compound & space group & theory & enthalpy of formation [eV/atom] & measured \\
\hline
CdSiP2 & I-42d & B3LYP & -0.29 & formation enthalpy = -108.8 kJ/mol \\